First-principles data

Calculations on cuprite cuprous oxide ((110) biaxial strain, ε∥ = +2.4%, ε⊥ = 0) with HSE06 hybrid DFT yield a calculated energy band gap of 1.80 eV. Experimentally, unstrained Cu2O (Pn-3m) has a band gap of 2.1 eV (direct).

With r²SCAN+rVV10, we obtain for CoNi7SiGe7 (Cm, No. 8) (+1.5% equibiaxial strain in (100)) a calculated energy band gap of 0.00 eV.

Calculations on Bi3SbTe6 (R3m) with HSEsol yield a calculated energy band gap of 0.39 eV.

With HSE06@PBE, we obtain for Sn2BiTaO6 (Fm-3m, No. 225) a calculated energy band gap of 1.33 eV.